DFT results

Crystal	Space group	Case	Theory	Mean initial-state estimate of the Cs 3d5/2 binding energy [eV]	Range of the initial-state estimates of Cs 3d5/2 over the sites [eV]
monoclinic CsBiO2	C2/c, No. 15	element: Cs	r2SCAN, initial state alone	722.52	0.00